| Formula | Symmetry | Functional | Result |
|---|---|---|---|
| Bi2ScRhO6 | P21/c | DFT (r2SCAN) | incompressibility 178 GPa |
| C12H11ClN2O8 | C2/c | hybrid DFT (HSE06) | calculated minimum direct band gap 4.74 eV; calculated band gap including spin-orbit coupling 4.73 eV |
| C10H13N3O7 | P21 | r²SCAN+rVV10 | enthalpy of formation -0.30 eV per atom |
| AgCdBr3 | P21/m | r²SCAN+rVV10 | average volume per atom 27.1 Å^3/atom |